Computed values

Ta$_{3}$CrTe$_{4}$Se$_{4}$, two-dimensional structure | PW91 (remark: not the ground state; doubtful: it includes the strain energy of another functional's geometry) | energy of mixing from Ta3CrSe8 and Ta3CrTe8 as such sheets: 10.38 meV/atom